Calculations on the nitrogen–nitrogen complex (NO–NO) in tetragonal rutile SnO$_2$ (charge +2, spin 1, about C1 symmetry, nucleus: Sn with 4 O at 1.94 to 2.08 Å and 2 N at 2.12 to 2.41 Å, 2.12 Å from the atom with the most spin) with r2SCAN on HSE06 geometries (remark: the isotropic part lacks core polarization) yield an isotropic ¹¹⁹Sn hyperfine coupling constant A$_{iso}$ of -166 MHz and an anisotropic ¹¹⁹Sn hyperfine coupling constant b (A∥ = a + 2b) of -24.2 MHz.